Q: What does DFT (PBEsol) give for an erbium substitutional in diamond cubic Si (charge -1, Er relaxed off the site) (remark: from a small supercell, whose images affect the defect strongly; rough, as it relaxed to another structure than r2SCAN's; that move may be an artifact of one k-point; rough, as its distortion may be an artifact of one k-point)?
A: The distance from Er to Si (the 4th nearest Si among the neighbors of Er and of its starting site) is 2.88 Å, the stretching force constant between Er and Si (the 4th nearest Si among the neighbors of Er and of its starting site) is 3.6 eV/Å², the distance from Er to Si (the 5th nearest Si among the neighbors of Er and of its starting site) is 2.96 Å and the stretching force constant between Er and Si (the 5th nearest Si among the neighbors of Er and of its starting site) is 2.3 eV/Å².